When FeAuI4 (space group I-4) is calculated with r2SCAN+U+rVV10, the NN Fe–I separation is 2.57 angstrom and the NN Au–I separation is 2.76 angstrom.
We ran r²SCAN on orthorhombic Sc$_{2}$Pd$_{3}$Cu$_{3}$ (space group Pmmm) and found that its NN Pd–Cu separation is 2.70 angstrom, its shortest Cu–Cu distance is 2.71 angstrom and its NN Sc–Pd separation is 2.72 angstrom.
When orthorhombic SrCe$_{2}$O$_{4}$ (space group Pnma) is calculated with r2SCAN+U, the NN Ce–O separation is 2.30 angstrom and the NN Sr–O separation is 2.68 angstrom.
When triclinic C$_{21}$H$_{16}$Cl$_{2}$O (space group P-1) is calculated with r2SCAN+rVV10, the NN C–H separation is 1.08 angstrom, the NN C–O separation is 1.24 angstrom, the shortest C–C distance is 1.36 angstrom and the NN C–Cl separation is 1.73 angstrom.
When AgRuF6 (space group P-31c) is calculated with r²SCAN, the NN Ru–F separation is 1.88 angstrom and the NN Ag–F separation is 2.38 angstrom.
We ran r²SCAN on tetragonal Pd$_{2}$Cu (space group I4/mmm) and found that its NN Pd–Cu separation is 2.62 angstrom.
When orthorhombic ScGaSi (space group Cmcm) is calculated with r²SCAN, the shortest Si–Si distance is 2.47 angstrom, the shortest Ga–Ga distance is 2.73 angstrom and the NN Sc–Si separation is 2.75 angstrom.
We ran r²SCAN on rhombohedral Cu$_{3}$Co$_{3}$Se$_{8}$ (space group R-3m) and found that its NN Co–Se separation is 2.37 angstrom and its NN Cu–Se separation is 2.37 angstrom.
We ran r²SCAN on Ca6In2N (space group Fm-3m) and found that its NN Ca–N separation is 2.38 angstrom and its NN Ca–In separation is 3.55 angstrom.
When trigonal NiGa$_{2}$S$_{4}$ (space group P-3m1) is calculated with r2SCAN+rVV10, the NN Ga–S separation is 2.20 angstrom and the NN Ni–S separation is 2.40 angstrom.
We ran r²SCAN on monoclinic FeCo$_{3}$ (space group P2/m) and found that its shortest Co–Co distance is 2.42 angstrom and its NN Fe–Co separation is 2.42 angstrom.
We ran r2SCAN+rVV10 on tetragonal Al$_{2}$AmTe$_{4}$ (space group P4/nbm) and found that its NN Al–Te separation is 2.63 angstrom and its NN Am–Te separation is 3.43 angstrom.
When orthorhombic LiAc$_{4}$RhO$_{8}$ (space group Cmmm) is calculated with r²SCAN, the NN Rh–O separation is 1.98 angstrom, the NN Li–O separation is 2.17 angstrom and the NN Ac–O separation is 2.47 angstrom.
We ran r²SCAN on rhombohedral Na$_{4}$Mn$_{3}$ZrSe$_{8}$ (space group R-3m) and found that its NN Mn–Se separation is 2.63 angstrom, its NN Zr–Se separation is 2.69 angstrom and its NN Na–Se separation is 2.95 angstrom.
We ran r2SCAN+rVV10 on PdC10N2H8Cl4 (space group P-1) and found that its NN H–C separation is 1.08 angstrom, its NN N–C separation is 1.34 angstrom, its shortest C–C distance is 1.38 angstrom, its NN C–Cl separation is 1.73 angstrom, its NN N–Pd separation is 2.01 angstrom and its NN Pd–Cl separation is 2.32 angstrom.
When La2In (space group Pnma) is calculated with r²SCAN, the NN La–In separation is 3.28 angstrom.
When orthorhombic Hf$_{3}$SnB (space group Cmcm) is calculated with r²SCAN, the NN Hf–B separation is 2.34 angstrom and the NN Hf–Sn separation is 2.98 angstrom.
We ran r²SCAN on Y3Sc4Pd4 (space group Immm) and found that its NN Sc–Pd separation is 2.68 angstrom and its NN Y–Pd separation is 3.08 angstrom.
When tetragonal Ti$_{5}$Ru$_{4}$Ag (space group P4/mmm) is calculated with r²SCAN, the NN Ti–Ru separation is 2.63 angstrom and the NN Ti–Ag separation is 2.87 angstrom.
When Sr4(BO3)2(O2) (space group P-1) is calculated with r²SCAN, the NN B–O separation is 1.37 angstrom, the shortest O–O distance is 1.49 angstrom and the NN Sr–O separation is 2.45 angstrom.
When tetragonal ZrPt$_{2}$Au (space group I4/mmm) is calculated with r²SCAN, the NN Pt–Au separation is 2.88 angstrom and the NN Zr–Pt separation is 2.88 angstrom.
We ran r2SCAN+rVV10 on orthorhombic CH$_{10}$AlFN$_{2}$O$_{6}$P$_{2}$ (space group Cmcm) and found that its NN N–H separation is 1.03 angstrom, its NN H–C separation is 1.09 angstrom, its NN P–O separation is 1.50 angstrom, its NN Al–O separation is 1.87 angstrom and its NN Al–F separation is 1.88 angstrom.
We ran r2SCAN+rVV10 on Rb2AcScS4 (space group P2/m) and found that its NN Sc–S separation is 2.64 angstrom, its NN Ac–S separation is 2.94 angstrom and its NN Rb–S separation is 3.24 angstrom.
We ran r2SCAN+rVV10 on orthorhombic ordered Mg$_{0.5}$Zn$_{0.5}$Te (space group Pnma) and found that its NN Zn–Te separation is 2.60 angstrom and its NN Mg–Te separation is 2.76 angstrom.
We ran r2SCAN+rVV10 on orthorhombic Ca$_{11}$ZnSb$_{9}$ (space group Iba2) and found that its NN Zn–Sb separation is 2.76 angstrom, its shortest Sb–Sb distance is 2.90 angstrom and its NN Ca–Sb separation is 3.01 angstrom.
We ran r²SCAN on monoclinic ScSeO$_{4}$ (space group Pc) and found that its NN Se–O separation is 1.62 angstrom and its NN Sc–O separation is 1.87 angstrom.
We ran r2SCAN+rVV10 on rhombohedral Bi$_{2}$Ge$_{3}$S$_{6}$ (space group R3m) and found that its NN Ge–S separation is 2.49 angstrom and its NN Bi–S separation is 2.71 angstrom.
We ran r²SCAN on SrCo3P2 (space group C2/m) and found that its NN Co–P separation is 2.17 angstrom and its NN Sr–P separation is 2.99 angstrom.
When monoclinic C$_{18}$H$_{6}$Mn$_{3}$O$_{12}$ (space group P2$_{1}$/c) is calculated with r2SCAN+rVV10, the NN H–C separation is 1.08 angstrom, the NN C–O separation is 1.25 angstrom, the shortest C–C distance is 1.38 angstrom and the NN Mn–O separation is 2.06 angstrom.
We ran r²SCAN on cubic CaLaPdAu (space group F-43m) and found that its NN Ca–Au separation is 3.16 angstrom, its NN Ca–Pd separation is 3.16 angstrom and its NN La–Pd separation is 3.16 angstrom.
When triclinic V$_{4}$O$_{5}$F$_{7}$ (space group P1) is calculated with r2SCAN+U, the NN V–O separation is 1.63 angstrom and the NN V–F separation is 1.87 angstrom.
We ran r2SCAN+rVV10 on monoclinic KNa$_{2}$Tl$_{3}$I$_{6}$ (space group C2/m) and found that its NN Na–I separation is 3.20 angstrom, its NN K–I separation is 3.40 angstrom and its NN Tl–I separation is 3.40 angstrom.